| Formula | Case | Theory | Remark | Result |
|---|---|---|---|---|
| amorphous 2:1:3 indium-gallium-zinc oxide | O atom (bonded to 2 In and 1 Zn; to 3 In and 1 Zn without the defect; 1.62 Å from the defect) at interstitial H (charge -1; as a hydroxyl; nearest metals Zn at 2.6 Å, Zn at 2.6 Å, In at 2.6 Å, In at 2.8 Å and In at 2.8 Å) | r2SCAN | such values missed their lab check; a learned potential made the glass; it may ionize in a larger cell; metals trap two of the electrons, and in HSE06 such forms are almost never as stable as charge +1; includes a lasting rearrangement of the glass | ¹⁷O quadrupole coupling constant (C_Q) 3.51 MHz; quadrupolar asymmetry 0.32 |
| a-In-Zn-O (cation ratio In:Zn = 5:1) | O atom (bonded to 3 In and 1 Zn; 3.54 Å from the defect) at an O vacancy holding two H (charge 0; as two H on metals; the missing O was bonded to 3 In; nearest metals In at 2.0 Å, In at 2.1 Å, In at 2.2 Å, In at 3.3 Å and Zn at 3.3 Å) | HSE06 on r²SCAN geometries | such values missed their lab check; a learned potential made the glass | ¹⁷O quadrupole coupling constant (C_Q) -2.08 MHz |
| amorphous 3:1:1 indium-gallium-zinc oxide | O atom (bonded to 3 In; to 4 In without the defect; 3.63 Å from the defect) at interstitial H (charge -1; as a hydroxyl; nearest metals Ga at 2.6 Å, Ga at 2.7 Å, In at 2.7 Å, In at 2.8 Å and In at 3.2 Å) | HSE06 on r²SCAN geometries | such values missed their lab check; a learned potential made the glass; metals trap two of the electrons, and in HSE06 such forms are almost never as stable as charge +1 | ¹⁷O quadrupole coupling constant (C_Q) 3.67 MHz |
| a-Ga-Zn-O (cation ratio Ga:Zn = 1:2) | O atom (bonded to 2 Ga and 2 Zn; 3.32 Å from the defect) at an O vacancy holding one H (charge -1; as H on metal; the missing O was bonded to 2 Ga and 1 Zn; nearest metals Zn at 1.8 Å, Ga at 1.9 Å, Ga at 2.1 Å, Zn at 2.7 Å and Ga at 3.4 Å) | LAK on r²SCAN geometries | such values missed their lab check; a learned potential made the glass; metals trap two of the electrons, and in HSE06 such forms are almost never as stable as charge +1 | ¹⁷O quadrupole coupling constant (C_Q) -1.51 MHz |
| amorphous In-Ga-Zn oxide (In:Ga:Zn = 10:1:1) | O atom (bonded to 3 In and 1 Zn; 3.02 Å from the defect) at interstitial H (charge -1; as a hydroxyl; nearest metals In at 2.7 Å, In at 2.8 Å, Zn at 2.9 Å, In at 3.2 Å and In at 3.3 Å) | HSE06 on r²SCAN geometries | such values missed their lab check; a learned potential made the glass; it may ionize in a larger cell; metals trap two of the electrons, and in HSE06 such forms are almost never as stable as charge +1 | ¹⁷O quadrupole coupling constant (C_Q) -1.29 MHz |
| a-In-Zn-O (cation ratio In:Zn = 2:1) | O atom (neighbours In at 2.08 Å (which has 5 O), In at 2.18 Å (5 O), In at 2.24 Å (6 O), In at 2.53 Å (6 O); 1.98 Å from the defect) at an O vacancy (charge +2; the missing O was bonded to 3 In; nearest metals In at 2.0 Å, In at 2.0 Å, In at 2.2 Å, In at 3.4 Å and In at 3.4 Å) | r2SCAN | such values missed their lab check; a learned potential made the glass | ¹⁷O quadrupole coupling constant (C_Q) -3.40 MHz; quadrupolar asymmetry 0.60 |
| amorphous In-Zn oxide (In:Zn = 1:1) | O atom (bonded to 4 In; 2.84 Å from the defect) at an O vacancy holding one H (charge +1; as H on metal; the missing O was bonded to 2 In and 2 Zn; nearest metals Zn at 1.9 Å, In at 2.1 Å, Zn at 2.6 Å, In at 3.0 Å and In at 3.6 Å) | r2SCAN | such values missed their lab check; a learned potential made the glass | ¹⁷O quadrupole coupling constant (C_Q) 1.41 MHz; quadrupolar asymmetry 0.68 |
| amorphous In-Ga-Zn oxide (In:Ga:Zn = 2:3:1) | O atom (bonded to 1 In and 2 Ga at 1.84 to 2.19 Å), defect-free, quenched sample 6 | HSE06 on r²SCAN geometries | such values missed their lab check; a learned potential made the glass | ¹⁷O quadrupole coupling constant (C_Q) 5.16 MHz |
| a-Ga-Zn-O (cation ratio Ga:Zn = 1:5) | O atom (bonded to 1 Ga and 3 Zn at 1.87 to 2.28 Å), sample 6, generated by quenching, no defect introduced | r2SCAN | such values missed their lab check; a learned potential made the glass | ¹⁷O quadrupole coupling constant (C_Q) 3.27 MHz; quadrupolar asymmetry 0.67 |
| a-In-Ga-O (cation ratio In:Ga = 3:1) | O atom (bonded to 3 In; 3.94 Å from the defect) at interstitial H (charge +1; as a hydroxyl; nearest metals Ga at 2.5 Å, In at 2.6 Å, In at 2.9 Å, In at 3.0 Å and In at 3.1 Å) | LAK on r²SCAN geometries | such values missed their lab check; a learned potential made the glass | ¹⁷O quadrupole coupling constant (C_Q) 4.38 MHz |
| Ga2O3 in the amorphous phase | O atom (bonded to 3 Ga; 3.87 Å from the defect) at interstitial H (charge -1; as a hydroxyl; nearest metals Ga at 2.4 Å, Ga at 2.4 Å, Ga at 2.6 Å, Ga at 2.6 Å and Ga at 2.6 Å) | r2SCAN | such values missed their lab check; a learned potential made the glass; metals trap two of the electrons; includes a lasting rearrangement of the glass | ¹⁷O quadrupole coupling constant (C_Q) 6.07 MHz; quadrupolar asymmetry 0.10 |
| a-Ga-Zn-O (cation ratio Ga:Zn = 2:1) | O atom (bonded to 1 Ga and 2 Zn; 2.83 Å from the defect) at an O vacancy (charge +2; the missing O was bonded to 2 Ga and 1 Zn; nearest metals Zn at 1.9 Å, Ga at 1.9 Å, Ga at 3.0 Å, Zn at 3.3 Å and Ga at 3.5 Å) | HSE06 on r²SCAN geometries | such values missed their lab check; a learned potential made the glass | ¹⁷O quadrupole coupling constant (C_Q) 5.64 MHz |